First-principles data

crystal  symmetry  method  remark  energy of mixing ΔE_mix (reference states: Cs2CaI4 and Cs2CaCl4, both in space group I4/mmm) [meV/atom]
Ca1 Cl1 Cs2 I3  #71  PBEsol  doubtful: the cell and its end members may not have kept one structure  -14.74
Cs2CaICl3  Immm  PET-MAD-S 1.6 (machine-learned potential)  doubtful: the cell and its end members may not have kept one structure  61.14